Formula	Space group	Case	Theory	Remark	ΔE_rel at q = +6, initial geometry q = +5 [eV]
monoclinic HfO2	P21/c	S on O's site, on the O site with 3 Hf neighbours at a mean 2.08 Å, net spin 0 μB at charge +6 and 1 μB at charge +5, in a metastable form at charge +6	r²SCAN	it has rearranged away from the named sites; the same atoms are lower as another defect; one charge is never the lowest (negative U); an unsure charge correction; from an extrapolated curve; such values missed their lab check	1.56